Simulation summary

| Formula | System | Functional | Remark | Initial-state zinc 1s core-electron binding energy minus its mean value in the film without defects [eV] | Initial-state Zn 1s core-level shift (CLS) from the same atom's binding energy in the pristine structure [eV] |
|---|---|---|---|---|---|
| non-crystalline InGaZnO₄ formed by cooling at 270 kelvin per picosecond | Zn atom (with a share of the trapped electrons; neighbours O at 1.96, 2.03 and 2.26 Å; nearest metal Zn at 2.76 Å; 1.49 Å from the defect) at an O vacancy (charge 0; the missing O was bonded to 2 In and 2 Zn; nearest metals Zn at 1.5 Å, Zn at 1.9 Å, In at 1.9 Å, In at 2.4 Å and Ga at 3.5 Å) | r2SCAN | not checked against measurements; a learned potential made the glass; with the core hole its sign may differ | 0.93 | 0.93 |